Relaxed structures from a DFT study of the reaction O-H* + O-AlH2(NEtMe2)* → (O)2AlH(NEtMe2)* + H2 (later ligand exchange; following O-H* + AlH3(NEtMe2) → O-AlH2(NEtMe2)* + H2; the grafted Al is bonded to one O and one OH of the surface) on hydroxylated α-Al2O3(0001), with 15.3 bridging OH per nm²

They can include metastable forms, forms that only their symmetry keeps from distorting, and reference structures, such as a clean host or a free molecule. Many lattices were held, and may come from another functional. Learned potentials proposed many of the starting structures, and made any amorphous part.

A free molecule (1 Al, 4 C, 14 H and 1 N atoms), relaxed in r2SCAN+rVV10:
20
pbc="F F F"
Al -1.987 -0.034 0.289
H -2.721 -0.703 -0.969
H -2.185 1.542 0.504
H -1.912 -0.945 1.604
C 1.018 0.329 1.841
C 0.856 0.794 0.408
N -0.065 -0.043 -0.417
C 0.409 -1.439 -0.498
C -0.1 0.534 -1.779
H 1.625 1.061 2.378
H 1.527 -0.633 1.911
H 0.054 0.247 2.345
H 0.441 1.804 0.388
H 1.831 0.818 -0.101
H 0.374 -1.899 0.488
H -0.254 -1.994 -1.163
H 1.433 -1.475 -0.89
H -0.767 -0.062 -2.403
H 0.907 0.544 -2.212
H -0.484 1.554 -1.724

A slab (50 Al, 4 C, 33 H, 1 N and 84 O atoms), relaxed in r2SCAN+rVV10 with the first 35 atoms held:
172
Lattice="12.5758 0 0 -6.2879 10.891 0 0 0 25" pbc="T T F"
Al 0.001 0 6
Al 8.085 1.556 6
Al 3.594 3.112 6
Al -0.897 4.668 6
Al 7.187 6.224 6
Al 2.696 7.78 6
Al -1.796 9.335 6
O 11.002 0.59 6.137
O 1.299 1.069 6.137
O 3.871 1.453 6.137
O 6.511 2.146 6.137
O 9.383 2.625 6.137
O -0.621 3.009 6.137
O 2.019 3.702 6.137
O 4.892 4.181 6.137
O 7.464 4.565 6.137
O -2.472 5.258 6.137
O 0.401 5.737 6.137
O 2.972 6.121 6.137
O 5.612 6.814 6.137
O -4.091 7.293 6.137
O -1.519 7.677 6.137
O 1.121 8.369 6.137
O 3.994 8.848 6.137
O 6.565 9.233 6.137
O -3.37 9.925 6.137
O -0.498 10.404 6.137
O 2.074 10.789 6.137
Al 5.391 1.038 7.002
Al 0.899 2.594 7.002
Al 8.984 4.149 7.002
Al 4.492 5.705 7.002
Al 0.001 7.261 7.002
Al -4.491 8.817 7.002
Al 3.594 10.373 7.002
Al 2.695 0.519 7.279
Al 10.78 2.074 7.278
Al 6.289 3.631 7.278
Al 1.797 5.189 7.279
Al -2.695 6.742 7.277
Al 5.389 8.299 7.28
Al 0.9 9.854 7.279
O 4.276 0.068 8.279
O 6.787 0.56 8.275
O 9.599 0.931 8.275
O -0.213 1.622 8.276
O 2.297 2.117 8.279
O 5.108 2.489 8.281
O 7.868 3.178 8.279
O 10.377 3.67 8.271
O 0.618 4.045 8.279
O 3.379 4.733 8.278
O 5.889 5.223 8.276
O 8.698 5.599 8.276
O -1.116 6.289 8.277
O 1.397 6.784 8.279
O 4.207 7.153 8.278
O 6.973 7.848 8.275
O -3.092 8.339 8.275
O -0.282 8.711 8.278
O 2.475 9.4 8.282
O 4.991 9.893 8.275
O -4.772 10.268 8.277
Al 0.001 0 9.149
Al 8.09 1.552 9.148
Al 3.595 3.114 9.146
Al -0.902 4.663 9.144
Al 7.186 6.224 9.146
Al -1.795 9.334 9.146
Al 2.697 7.778 9.167
Al 5.391 1.037 9.605
Al 0.899 2.598 9.61
Al 8.978 4.15 9.605
Al 4.491 5.71 9.605
Al -0.003 7.262 9.602
Al -4.493 8.818 9.605
Al 3.592 10.364 9.609
O -0.635 3.228 10.439
O 5.808 6.704 10.446
O 8.36 0.124 10.455
O 11.188 0.476 10.458
O 1.115 0.967 10.465
O 3.867 1.673 10.46
O 6.695 2.033 10.464
O 9.193 2.52 10.46
O 2.218 3.6 10.472
O 4.7 4.078 10.477
O 7.46 4.789 10.461
O -2.29 5.141 10.461
O 0.205 5.633 10.457
O 2.962 6.327 10.458
O 8.305 7.187 10.457
O -1.517 7.902 10.461
O 1.297 8.237 10.485
O 3.798 8.732 10.457
O 6.567 9.461 10.455
O -3.182 9.811 10.462
O -0.679 10.299 10.461
Al 2.695 0.509 11.387
Al 10.779 2.069 11.375
Al 6.295 3.628 11.382
Al 1.771 5.209 11.368
Al -2.689 6.735 11.379
Al 5.39 8.308 11.379
Al 0.911 9.848 11.373
Al 12.557 0.021 11.72
Al 8.063 1.58 11.716
Al 3.573 3.103 11.708
Al -0.917 4.672 11.712
Al 7.168 6.253 11.707
Al -1.812 9.35 11.708
Al 2.657 7.749 11.767
O 0.638 4.181 12.499
O 4.255 7.364 12.515
O 6.952 0.44 12.617
H 4.821 0.604 12.638
O 9.604 1.106 12.56
O -0.422 1.547 12.614
O 2.447 2.001 12.608
H 0.329 2.168 12.615
O 5.118 2.648 12.555
O 7.655 3.103 12.622
O -2.04 3.55 12.606
O 6.011 5.127 12.581
H 4.101 5.161 12.566
O 8.703 5.766 12.562
O -1.311 6.201 12.605
H -0.541 6.796 12.618
O 6.773 7.771 12.613
O -2.932 8.217 12.604
H 7.527 8.385 12.641
O -0.274 8.896 12.591
O 2.282 9.327 12.593
O 5.134 9.796 12.588
H 3.068 9.905 12.604
O -4.763 10.435 12.561
O -2.214 10.871 12.621
H 8.404 3.724 12.652
O 3.263 4.655 12.682
O 1.682 6.573 12.731
H 7.404 0.15 13.416
H -1.634 3.259 13.427
H 4.468 7.191 13.437
H -2.528 7.93 13.428
H -0.185 9.329 13.443
H 5.455 9.463 13.43
H 9.781 1.37 13.463
H 2.811 1.735 13.456
H 5.298 2.863 13.471
H 0.836 4.215 13.457
H 6.33 4.883 13.455
H 8.854 6.042 13.467
H -4.603 10.681 13.473
Al 2.402 5.737 14.139
H 1.904 8.594 14.526
H -0.255 7.408 14.571
H 1.606 4.459 14.777
H 3.833 6.132 14.806
H -0.309 5.827 15.355
C -0.001 6.867 15.481
C 1.978 8.299 15.576
N 1.455 6.912 15.675
H 3.044 8.239 15.813
H 0.258 9.507 16.167
H -0.534 7.298 16.338
H 1.826 10.292 16.339
C 1.3 9.34 16.455
H 1.448 5.269 16.971
C 1.798 6.303 16.968
H 2.883 6.307 17.089
H 1.32 9.086 17.518
H 1.331 6.84 17.801

A slab (50 Al, 4 C, 33 H, 1 N and 84 O atoms), relaxed in r2SCAN+rVV10 with the first 35 atoms held:
172
Lattice="12.5758 0 0 -6.2879 10.891 0 0 0 25" pbc="T T F"
Al 0.001 0 6
Al 8.085 1.556 6
Al 3.594 3.112 6
Al -0.897 4.668 6
Al 7.187 6.224 6
Al 2.696 7.78 6
Al -1.796 9.335 6
O 11.002 0.59 6.137
O 1.299 1.069 6.137
O 3.871 1.453 6.137
O 6.511 2.146 6.137
O 9.383 2.625 6.137
O -0.621 3.009 6.137
O 2.019 3.702 6.137
O 4.892 4.181 6.137
O 7.464 4.565 6.137
O -2.472 5.258 6.137
O 0.401 5.737 6.137
O 2.972 6.121 6.137
O 5.612 6.814 6.137
O -4.091 7.293 6.137
O -1.519 7.677 6.137
O 1.121 8.369 6.137
O 3.994 8.848 6.137
O 6.565 9.233 6.137
O -3.37 9.925 6.137
O -0.498 10.404 6.137
O 2.074 10.789 6.137
Al 5.391 1.038 7.002
Al 0.899 2.594 7.002
Al 8.984 4.149 7.002
Al 4.492 5.705 7.002
Al 0.001 7.261 7.002
Al -4.491 8.817 7.002
Al 3.594 10.373 7.002
Al 2.695 0.519 7.278
Al 10.78 2.074 7.278
Al 6.289 3.631 7.277
Al 1.798 5.189 7.279
Al -2.695 6.742 7.277
Al 5.389 8.298 7.28
Al 0.901 9.854 7.279
O 4.277 0.067 8.279
O 6.788 0.56 8.275
O 9.599 0.931 8.275
O -0.213 1.622 8.276
O 2.297 2.118 8.279
O 5.108 2.489 8.28
O 7.868 3.178 8.279
O 10.378 3.671 8.272
O 0.618 4.045 8.279
O 3.379 4.733 8.277
O 5.889 5.223 8.276
O 8.699 5.599 8.276
O -1.115 6.289 8.277
O 1.398 6.784 8.28
O 4.207 7.153 8.278
O 6.973 7.847 8.275
O -3.091 8.339 8.275
O -0.282 8.711 8.278
O 2.476 9.399 8.283
O 4.991 9.893 8.275
O -4.772 10.268 8.277
Al 0.001 0 9.149
Al 8.09 1.553 9.147
Al 3.596 3.114 9.144
Al -0.902 4.663 9.145
Al 7.186 6.224 9.145
Al -1.794 9.334 9.145
Al 2.698 7.779 9.17
Al 5.391 1.036 9.604
Al 0.899 2.598 9.609
Al 8.978 4.151 9.605
Al 4.491 5.71 9.604
Al -0.002 7.262 9.603
Al -4.493 8.817 9.605
Al 3.592 10.364 9.61
O -0.633 3.229 10.44
O 5.808 6.705 10.445
O 8.36 0.124 10.456
O 11.188 0.477 10.458
O 1.116 0.968 10.464
O 3.867 1.672 10.458
O 6.695 2.033 10.463
O 9.194 2.52 10.459
O 2.217 3.599 10.471
O 4.7 4.077 10.475
O 7.46 4.789 10.46
O -2.289 5.142 10.461
O 0.206 5.635 10.459
O 2.963 6.328 10.458
O 8.306 7.187 10.457
O -1.517 7.901 10.461
O 1.297 8.237 10.488
O 3.798 8.733 10.46
O 6.567 9.462 10.455
O -3.183 9.811 10.462
O -0.679 10.299 10.46
Al 2.695 0.508 11.386
Al 10.78 2.07 11.376
Al 6.295 3.627 11.38
Al 1.774 5.209 11.371
Al -2.69 6.735 11.38
Al 5.391 8.31 11.379
Al 0.911 9.849 11.375
Al 12.557 0.023 11.721
Al 8.064 1.581 11.715
Al 3.572 3.099 11.705
Al -0.915 4.674 11.713
Al 7.167 6.253 11.705
Al -1.814 9.35 11.706
Al 2.658 7.75 11.772
O 0.638 4.183 12.503
O 4.258 7.372 12.518
O 6.952 0.442 12.616
H 4.82 0.604 12.636
O 9.604 1.107 12.559
O -0.421 1.549 12.614
O 2.447 1.999 12.606
H 0.328 2.172 12.618
O 5.119 2.647 12.553
O 7.654 3.105 12.62
O -2.04 3.552 12.604
H 4.108 5.146 12.562
O 6.007 5.129 12.578
O 8.701 5.765 12.562
O -1.313 6.201 12.612
H -0.545 6.798 12.623
O 6.774 7.771 12.613
O -2.93 8.215 12.607
H 7.528 8.385 12.642
O -0.276 8.9 12.591
O 2.278 9.326 12.602
O 5.135 9.798 12.587
H 3.064 9.903 12.609
O -4.763 10.434 12.56
O -2.215 10.871 12.621
H 8.403 3.726 12.65
O 3.264 4.65 12.677
O 1.691 6.571 12.735
H 7.408 0.151 13.412
H -1.64 3.265 13.43
H 4.491 7.155 13.426
H -2.511 7.925 13.422
H -0.198 9.34 13.44
H 5.453 9.463 13.43
H 9.783 1.366 13.463
H 2.81 1.733 13.456
H 5.304 2.853 13.469
H 0.825 4.243 13.462
H 6.316 4.889 13.456
H 8.85 6.046 13.465
H -4.6 10.676 13.472
Al 2.431 5.742 14.136
H 0.011 7.467 14.46
H 2.023 8.783 14.689
H 1.593 4.502 14.79
H 3.89 6.075 14.782
H -0.24 6.044 15.45
C 0.136 7.072 15.468
C 2.238 8.306 15.648
N 1.599 6.981 15.69
H 3.319 8.167 15.725
H -1.713 7.856 16.212
C -0.651 7.905 16.469
H 1.907 8.939 16.481
H -0.362 8.958 16.453
H 1.388 5.372 17.025
H 2.988 6.139 17.003
C 1.913 6.326 16.968
H -0.55 7.54 17.494
H 1.635 6.956 17.821

A slab (50 Al, 4 C, 33 H, 1 N and 84 O atoms), relaxed in r2SCAN+rVV10 with the first 35 atoms held:
172
Lattice="12.5758 0 0 -6.2879 10.891 0 0 0 25" pbc="T T F"
Al 0.001 0 6
Al 8.085 1.556 6
Al 3.594 3.112 6
Al -0.897 4.668 6
Al 7.187 6.224 6
Al 2.696 7.78 6
Al -1.796 9.335 6
O 11.002 0.59 6.137
O 1.299 1.069 6.137
O 3.871 1.453 6.137
O 6.511 2.146 6.137
O 9.383 2.625 6.137
O -0.621 3.009 6.137
O 2.019 3.702 6.137
O 4.892 4.181 6.137
O 7.464 4.565 6.137
O -2.472 5.258 6.137
O 0.401 5.737 6.137
O 2.972 6.121 6.137
O 5.612 6.814 6.137
O -4.091 7.293 6.137
O -1.519 7.677 6.137
O 1.121 8.369 6.137
O 3.994 8.848 6.137
O 6.565 9.233 6.137
O -3.37 9.925 6.137
O -0.498 10.404 6.137
O 2.074 10.788 6.137
Al 5.39 1.038 7.002
Al 0.899 2.594 7.002
Al 8.984 4.149 7.002
Al 4.492 5.705 7.002
Al 0.001 7.261 7.002
Al -4.49 8.817 7.002
Al 3.594 10.373 7.002
Al 2.695 0.519 7.279
Al 10.78 2.074 7.278
Al 6.289 3.631 7.278
Al 1.797 5.189 7.279
Al -2.695 6.742 7.277
Al 5.389 8.299 7.28
Al 0.9 9.854 7.279
O 4.276 0.068 8.279
O 6.787 0.56 8.275
O 9.599 0.931 8.275
O -0.213 1.622 8.276
O 2.297 2.117 8.279
O 5.108 2.489 8.28
O 7.868 3.178 8.279
O 10.378 3.671 8.272
O 0.618 4.045 8.279
O 3.379 4.733 8.277
O 5.889 5.223 8.276
O 8.698 5.599 8.276
O -1.115 6.29 8.277
O 1.397 6.784 8.28
O 4.207 7.153 8.279
O 6.973 7.847 8.275
O -3.091 8.339 8.275
O -0.282 8.711 8.278
O 2.475 9.4 8.283
O 4.991 9.893 8.276
O -4.772 10.268 8.277
Al 0.001 0 9.15
Al 8.09 1.553 9.147
Al 3.595 3.114 9.145
Al -0.902 4.663 9.145
Al 7.186 6.224 9.145
Al -1.795 9.334 9.145
Al 2.697 7.779 9.169
Al 5.391 1.037 9.604
Al 0.898 2.597 9.61
Al 8.978 4.15 9.605
Al 4.491 5.711 9.605
Al -0.003 7.262 9.603
Al -4.493 8.818 9.605
Al 3.592 10.364 9.61
O -0.634 3.229 10.44
O 5.808 6.706 10.446
O 8.36 0.123 10.456
O 11.188 0.477 10.459
O 1.116 0.967 10.464
O 3.867 1.673 10.459
O 6.695 2.033 10.463
O 9.194 2.52 10.46
O 2.217 3.599 10.472
O 4.7 4.077 10.475
O 7.46 4.789 10.461
O -2.29 5.141 10.461
O 0.205 5.634 10.459
O 2.963 6.328 10.458
O 8.305 7.187 10.457
O -1.517 7.901 10.461
O 1.297 8.238 10.487
O 3.797 8.733 10.46
O 6.567 9.462 10.455
O -3.183 9.811 10.462
O -0.68 10.299 10.459
Al 2.695 0.508 11.387
Al 10.78 2.07 11.376
Al 6.295 3.628 11.381
Al 1.773 5.21 11.37
Al -2.69 6.735 11.38
Al 5.39 8.309 11.38
Al 0.911 9.849 11.375
Al 12.557 0.023 11.721
Al 8.064 1.581 11.715
Al 3.572 3.1 11.706
Al -0.916 4.672 11.713
Al 7.167 6.253 11.706
Al -1.814 9.35 11.706
Al 2.658 7.751 11.771
O 0.638 4.183 12.503
O 4.257 7.371 12.518
O 6.951 0.442 12.616
H 4.821 0.604 12.635
O 9.603 1.107 12.56
O -0.422 1.548 12.615
O 2.448 1.999 12.607
H 0.328 2.171 12.618
O 5.119 2.648 12.554
O 7.654 3.104 12.621
O -2.04 3.551 12.605
H 4.109 5.149 12.564
O 6.009 5.128 12.58
O 8.701 5.766 12.563
O -1.313 6.2 12.609
H -0.544 6.796 12.618
O 6.774 7.771 12.614
O -2.93 8.216 12.606
H 7.527 8.385 12.643
O -0.276 8.9 12.589
O 2.277 9.326 12.602
O 5.134 9.798 12.587
H 3.062 9.904 12.611
O -4.763 10.434 12.561
O -2.215 10.872 12.62
H 8.403 3.726 12.651
O 3.265 4.651 12.679
O 1.689 6.571 12.733
H 7.405 0.153 13.413
H -1.637 3.263 13.429
H 4.484 7.165 13.43
H -2.512 7.926 13.423
H -0.197 9.341 13.439
H 5.45 9.465 13.431
H 9.78 1.37 13.464
H 2.813 1.732 13.455
H 5.299 2.859 13.47
H 0.828 4.24 13.461
H 6.323 4.885 13.455
H 8.852 6.045 13.466
H -4.601 10.679 13.472
Al 2.427 5.743 14.138
H 0.001 7.465 14.427
H 1.998 8.778 14.687
H 1.596 4.497 14.787
H 3.879 6.09 14.789
H -0.254 6.019 15.38
C 0.107 7.051 15.429
N 1.566 6.974 15.681
C 2.192 8.306 15.652
H 3.272 8.18 15.759
H -1.768 7.809 16.127
C -0.717 7.851 16.426
H -0.431 8.906 16.454
H 1.832 8.938 16.474
H 1.336 5.37 17.017
H 2.937 6.135 17.02
C 1.862 6.323 16.966
H -0.655 7.452 17.442
H 1.569 6.955 17.812

A slab (50 Al, 4 C, 33 H, 1 N and 84 O atoms), relaxed in r2SCAN+rVV10 with the first 35 atoms held:
172
Lattice="12.5758 0 0 -6.2879 10.891 0 0 0 25" pbc="T T F"
Al 0.001 0 6
Al 8.085 1.556 6
Al 3.594 3.112 6
Al -0.897 4.668 6
Al 7.187 6.224 6
Al 2.696 7.78 6
Al -1.796 9.335 6
O 11.002 0.59 6.137
O 1.299 1.069 6.137
O 3.871 1.453 6.137
O 6.511 2.146 6.137
O 9.383 2.625 6.137
O -0.621 3.009 6.137
O 2.019 3.702 6.137
O 4.892 4.181 6.137
O 7.464 4.565 6.137
O -2.472 5.258 6.137
O 0.401 5.737 6.137
O 2.972 6.121 6.137
O 5.612 6.814 6.137
O -4.091 7.293 6.137
O -1.519 7.677 6.137
O 1.121 8.369 6.137
O 3.994 8.848 6.137
O 6.565 9.233 6.137
O -3.37 9.925 6.137
O -0.498 10.404 6.137
O 2.074 10.789 6.137
Al 5.391 1.038 7.002
Al 0.899 2.594 7.002
Al 8.984 4.149 7.002
Al 4.492 5.705 7.002
Al 0.001 7.261 7.002
Al -4.491 8.817 7.002
Al 3.594 10.373 7.002
Al 2.695 0.519 7.278
Al 10.78 2.073 7.278
Al 6.29 3.631 7.277
Al 1.798 5.189 7.278
Al -2.695 6.743 7.277
Al 5.389 8.298 7.28
Al 0.9 9.854 7.279
O 4.276 0.069 8.278
O 6.788 0.56 8.275
O 9.6 0.931 8.275
O -0.213 1.622 8.276
O 2.297 2.116 8.278
O 5.108 2.489 8.28
O 7.868 3.178 8.279
O 10.377 3.671 8.272
O 0.618 4.045 8.279
O 3.38 4.733 8.276
O 5.89 5.224 8.275
O 8.7 5.6 8.277
O -1.116 6.289 8.278
O 1.397 6.783 8.28
O 4.207 7.152 8.278
O 6.973 7.847 8.276
O -3.092 8.339 8.275
O -0.283 8.711 8.277
O 2.475 9.399 8.281
O 4.991 9.892 8.275
O -4.773 10.268 8.278
Al 0 -0.001 9.149
Al 8.09 1.552 9.148
Al 3.596 3.113 9.143
Al -0.902 4.662 9.145
Al 7.187 6.224 9.146
Al -1.795 9.336 9.146
Al 2.698 7.78 9.17
Al 5.391 1.039 9.606
Al 0.899 2.596 9.607
Al 8.979 4.15 9.606
Al 4.492 5.71 9.602
Al -0.005 7.262 9.602
Al -4.494 8.819 9.607
Al 3.592 10.362 9.609
O -0.635 3.226 10.438
O 5.806 6.703 10.449
O 8.361 0.123 10.455
O 11.187 0.474 10.458
O 1.114 0.967 10.465
O 3.868 1.677 10.46
O 6.696 2.033 10.466
O 9.195 2.52 10.461
O 2.221 3.6 10.463
O 4.706 4.079 10.472
O 7.465 4.79 10.461
O -2.289 5.142 10.467
O 0.203 5.629 10.457
O 2.962 6.329 10.455
O 8.306 7.188 10.458
O -1.518 7.904 10.459
O 1.296 8.236 10.483
O 3.797 8.731 10.459
O 6.564 9.458 10.458
O -3.183 9.814 10.462
O -0.679 10.302 10.459
Al 2.695 0.514 11.388
Al 10.78 2.068 11.373
Al 6.3 3.629 11.384
Al 1.773 5.208 11.352
Al -2.687 6.741 11.381
Al 5.381 8.299 11.384
Al 0.913 9.848 11.374
Al 12.552 0.011 11.718
Al 8.065 1.577 11.718
Al 3.581 3.114 11.703
Al -0.915 4.672 11.714
Al 7.171 6.253 11.708
Al -1.811 9.359 11.708
Al 2.641 7.741 11.777
O 0.644 4.187 12.495
H 4.072 5.228 12.536
O 4.243 7.338 12.518
O 6.959 0.437 12.621
H 4.813 0.615 12.644
O 9.609 1.105 12.556
O -0.42 1.541 12.613
O 2.441 2.019 12.599
H 0.346 2.139 12.593
O 5.119 2.652 12.558
O 7.66 3.101 12.623
O -2.031 3.551 12.614
O 6.027 5.123 12.585
O 8.709 5.774 12.568
O -1.299 6.211 12.606
H -0.523 6.802 12.617
O 6.771 7.77 12.615
O -2.929 8.222 12.604
H 7.52 8.39 12.639
O -0.273 8.899 12.578
O 2.28 9.317 12.601
O 5.129 9.786 12.593
H 3.068 9.891 12.605
O -4.765 10.44 12.562
O -2.219 10.879 12.62
H 8.412 3.72 12.654
O 3.264 4.679 12.655
O 1.643 6.563 12.72
H 7.416 0.138 13.414
H -1.621 3.243 13.427
H 0.918 4.022 13.42
H 6.363 4.87 13.449
H -2.518 7.942 13.426
H -0.152 9.318 13.433
H 5.454 9.464 13.437
H 9.785 1.344 13.466
H 2.775 1.776 13.467
H 5.288 2.882 13.473
H 8.839 6.074 13.468
H 4.398 7.27 13.465
H -4.6 10.678 13.475
Al 2.29 5.659 14.12
H 1.825 4.197 14.698
H -0.858 5.623 14.724
H -0.183 7.804 14.734
H 2.164 8.668 14.807
H 3.565 6.305 14.88
H 1.036 9.766 15.603
C -0.331 5.469 15.669
N 0.873 6.324 15.706
C 0.403 7.728 15.654
C 1.499 8.774 15.665
H -0.027 4.425 15.752
H -0.996 5.72 16.508
H -0.284 7.891 16.502
H 2.081 8.754 16.589
H 1.875 5.005 16.983
C 1.581 6.056 16.969
H 2.482 6.663 17.033
H 0.926 6.263 17.827

A slab (50 Al, 4 C, 33 H, 1 N and 84 O atoms), relaxed in r2SCAN+rVV10 with the first 35 atoms held:
172
Lattice="12.5758 0 0 -6.2879 10.891 0 0 0 25" pbc="T T F"
Al 0.001 0 6
Al 8.085 1.556 6
Al 3.594 3.112 6
Al -0.897 4.668 6
Al 7.187 6.224 6
Al 2.696 7.78 6
Al -1.796 9.335 6
O 11.002 0.59 6.137
O 1.299 1.069 6.137
O 3.871 1.453 6.137
O 6.511 2.146 6.137
O 9.383 2.625 6.137
O -0.621 3.009 6.137
O 2.019 3.702 6.137
O 4.892 4.181 6.137
O 7.464 4.565 6.137
O -2.472 5.258 6.137
O 0.401 5.737 6.137
O 2.972 6.121 6.137
O 5.612 6.814 6.137
O -4.091 7.293 6.137
O -1.519 7.677 6.137
O 1.121 8.369 6.137
O 3.994 8.848 6.137
O 6.565 9.233 6.137
O -3.37 9.925 6.137
O -0.498 10.404 6.137
O 2.074 10.789 6.137
Al 5.391 1.038 7.002
Al 0.899 2.594 7.002
Al 8.984 4.149 7.002
Al 4.492 5.705 7.002
Al 0.001 7.261 7.002
Al -4.491 8.817 7.002
Al 3.594 10.373 7.002
Al 2.695 0.518 7.276
Al 10.78 2.075 7.279
Al 6.29 3.631 7.277
Al 1.796 5.189 7.278
Al -2.694 6.742 7.277
Al 5.389 8.298 7.281
Al 0.901 9.854 7.279
O 4.277 0.069 8.276
O 6.789 0.561 8.277
O 9.6 0.931 8.277
O -0.215 1.62 8.279
O 2.296 2.113 8.273
O 5.109 2.488 8.277
O 7.869 3.178 8.28
O 10.381 3.668 8.276
O 0.613 4.043 8.277
O 3.378 4.733 8.276
O 5.89 5.224 8.276
O 8.701 5.598 8.276
O -1.117 6.292 8.275
O 1.399 6.787 8.278
O 4.208 7.154 8.281
O 6.971 7.845 8.277
O -3.094 8.34 8.273
O -0.282 8.714 8.275
O 2.478 9.401 8.284
O 4.99 9.892 8.278
O -4.774 10.267 8.276
Al 3.596 3.109 9.137
Al 7.189 6.222 9.147
Al -1.798 9.337 9.144
Al 8.09 1.554 9.15
Al -0.906 4.667 9.156
Al 2.699 7.784 9.175
Al 6.289 10.886 9.151
Al 5.393 1.038 9.606
Al 0.894 2.587 9.601
Al 8.984 4.15 9.61
Al 4.494 5.708 9.602
Al -0.005 7.273 9.595
Al -4.495 8.817 9.606
Al 3.593 10.365 9.614
O 2.205 3.589 10.449
O 0.203 5.636 10.436
O -1.523 7.906 10.448
O 8.362 0.122 10.46
O 11.189 0.479 10.467
O 1.114 0.96 10.459
O 3.868 1.675 10.454
O 6.695 2.034 10.469
O 9.197 2.519 10.463
O -0.609 3.232 10.465
O 4.701 4.077 10.466
O 7.464 4.788 10.462
O -2.281 5.132 10.469
O 2.968 6.337 10.456
O 5.802 6.7 10.458
O 8.302 7.184 10.456
O 1.302 8.242 10.48
O 3.798 8.737 10.474
O 6.562 9.456 10.46
O -3.185 9.816 10.458
O -0.681 10.301 10.458
Al 1.764 5.199 11.289
Al 2.694 0.513 11.384
Al 10.783 2.079 11.379
Al 6.292 3.63 11.388
Al -2.685 6.73 11.366
Al 5.381 8.298 11.381
Al 0.91 9.846 11.378
Al 12.555 0.023 11.72
Al 8.066 1.575 11.72
Al 3.573 3.114 11.692
Al 7.167 6.246 11.711
Al -1.815 9.357 11.705
Al -0.854 4.669 11.753
Al 2.638 7.742 11.797
O 4.243 7.309 12.547
O 6.949 0.437 12.612
H 4.818 0.603 12.649
O 9.611 1.108 12.563
O -0.409 1.554 12.624
O 2.442 2.007 12.589
H 0.339 2.182 12.64
O 5.106 2.664 12.564
O 7.663 3.098 12.626
O -2.015 3.554 12.618
O 3.168 4.654 12.6
O 6.041 5.113 12.604
H 3.915 5.288 12.626
O 8.709 5.774 12.573
O -1.301 6.237 12.572
H -0.537 6.844 12.554
O 6.77 7.768 12.618
O -2.948 8.226 12.588
H 7.521 8.388 12.63
O -0.276 8.884 12.557
O 2.274 9.316 12.63
O 5.142 9.783 12.606
H 3.049 9.906 12.635
O -4.765 10.436 12.561
O -2.22 10.874 12.621
H 8.416 3.715 12.654
O 0.659 4.305 12.665
O 1.624 6.603 12.718
H 7.378 0.138 13.42
H 2.791 1.75 13.447
H -1.572 3.223 13.405
H 6.441 4.825 13.43
H -2.568 7.965 13.43
H -0.12 9.2 13.447
H 5.528 9.485 13.434
H 9.775 1.373 13.469
H 5.249 2.925 13.475
H 8.827 6.111 13.463
H 4.434 7.464 13.473
H -4.591 10.679 13.47
Al 1.647 5.215 13.817
H -1.496 5.124 14.528
H -0.832 7.314 14.519
H 1.491 8.216 14.742
H 0.685 1.21 14.906
H 2.528 4.686 15.049
H -0.551 3.877 15.385
C -0.918 4.907 15.425
H 1.094 1.089 15.522
N 0.233 5.827 15.489
C -0.292 7.215 15.46
H 0.295 9.269 15.516
C 0.776 8.285 15.566
H -1.551 5.021 16.317
H -1.022 7.319 16.282
H 1.308 8.253 16.519
C 0.916 5.598 16.775
H 1.85 6.155 16.818
H 1.162 4.542 16.869
H 0.259 5.901 17.603
